Computed values

cubic Cd3PbSe4 (Pm-3m) was studied in DFT-PBEsol (remark: doubtful: the cell and its end members may not have kept one structure), where its ΔH_mix relative to PbSe (Fm-3m) and CdSe (Fm-3m) equals 34.77 meV/atom.